r²SCAN+rVV10 run on methylated amorphous SiO₂ as a model for SiOCH, with 2.8 Si–CH₃ nm⁻² and 1.4 OH nm⁻², reaction O-H* + SiH3Cl → O-SiH2Cl* + H2, lateral cell area: 1.45 nm² (remark: one patch of a glass that a learned potential made; the slab may have a lower form) finished: final-state (FS) bond length of the new Si–O bond = 1.63 angstrom
r²SCAN+rVV10 run on hydroxylated α-Al2O3(0001), with 15.3 bridging OH per nm², reaction O-H* + Si(nPr)Cl3 → O-Si(nPr)Cl2* + HCl (first ligand exchange), 1.37 nm² cell finished: formed Si-O bond length in the final state (FS) = 1.60 angstrom
r²SCAN+rVV10 run on Si(111) surface with each topmost Si atom bonded to one H atom, etch step (*Si)Si(OH)3 → *Si(OH) + Si(OH)2(g) (Si(OH)2 leaving), periodic slab with a lateral area of 1.15 nm² finished: equilibrium length of the product's new Si-O bond = 1.66 angstrom